Computed values

RbCaSbBr6 (space group P312) by DFT (r2SCAN) -> electron band mass 1.13 m_0